DFT results

compound; case; theory; remark; interatomic distance between bonded F and C atoms [Å]; z coordinate relative to the highest non-hydrogen atom of the slab without adsorbate [Å]
bare (111)-oriented aluminum surface; "F atom (in C4F4; bonded to C; one of 4 alike) of reacted hexafluorobutadiene (split into 2 × F (on Al) and C4F4 (on Al)), θ = 0.91 nm⁻²"; r2SCAN+rVV10; other products may be lower; 1.40; 2.9